PBEsol on HSE06 geometries run on α-quartz SiO2 (P3221), Al on Si's site next to Ge on Si's site, charge 0, spin 1/2, about C1 symmetry, nucleus: O with 1 Si at 1.60 Å and 1 Al at 1.71 Å, 2.63 Å from the atom with the most spin (remark: HSE06, which gave the structure, may spread the hole too far) finished: isotropic ¹⁷O hyperfine coupling a = -10.3 MHz, axial ¹⁷O hyperfine coupling b (A∥ = a + 2b) = -29.0 MHz, net spin on the atom (in its Voronoi cell) = 0.188 electrons
r2SCAN on HSE06 geometries run on baddeleyite-type HfO2, pair made of hafnium-site magnesium and the oxygen vacancy (Mg_Hf–V_O), charge -1, spin 1/2, on the O site with 3 Hf at a mean 2.08 Å, about C1 symmetry, nucleus: O with 3 Hf at 2.05 to 2.11 Å, 2.11 Å from the atom with the most spin (remark: in a test radical the isotropic part was over 25% off the all-electron value) finished: isotropic ¹⁷O hyperfine coupling a = -10.4 MHz, axial ¹⁷O hyperfine coupling b (A∥ = a + 2b) = -3.79 MHz
DFT-HSE06 run on alpha-Al2O3 (R-3c), Ge on Al's site next to a vacancy of Al, charge +1, spin 3/2, about C3 symmetry, nucleus: O with 4 Al at 1.84 to 2.02 Å, 2.74 Å from the atom with the most spin, mean of 3 alike (remark: a state with opposed spins is lower; the ground state is unsure) finished: isotropic ¹⁷O hyperfine coupling a = -0.85 MHz, axial ¹⁷O hyperfine coupling b (A∥ = a + 2b) = -1.14 MHz, quadrupole coupling eQVzz/h of ¹⁷O = 1.88 MHz, field-gradient asymmetry η = 0.54, net spin on the atom (in its Voronoi cell) = 0.019 electrons, net p spin on the atom (in its PAW sphere) = 0.017 electrons
DD-PBE0 on HSE06 geometries run on monoclinic InGaZnO4 (P2/m), pair made of gallium-site tin and the zinc vacancy (Sn_Ga–V_Zn), Ga and Zn ordered in rows, charge 0, spin 1/2, about C1 symmetry, nucleus: O with 1 Zn at 2.01 Å and 3 In at 2.14 to 2.18 Å, 2.72 Å from the atom with the most spin (remark: this charge is never the stable one) finished: isotropic ¹⁷O hyperfine coupling a = -4.25 MHz, axial ¹⁷O hyperfine coupling b (A∥ = a + 2b) = -11.2 MHz, net spin on the atom (in its Voronoi cell) = 0.060 electrons